{"compound": "RbCuSe", "space_group": "P63/mmc, No. 194", "system": "(11-21) surface plane", "method": "r2SCAN+rVV10", "surface energy [J/m2]": 0.4}
{"compound": "TaV3O10", "space_group": "P4/n, No. 85", "system": "(001) surface plane", "method": "r2SCAN+rVV10", "surface energy [J/m2]": 0.4}
{"compound": "CuAlTe2", "space_group": "P-4m2, No. 115", "system": "(113) surface plane", "method": "r2SCAN meta-GGA", "surface energy [J/m2]": 0.4}
{"compound": "ordered MgSe0.75S0.25", "space_group": "R3m, No. 160", "system": "(11-20) surface plane", "method": "r2SCAN+rVV10", "surface energy [J/m2]": 0.9}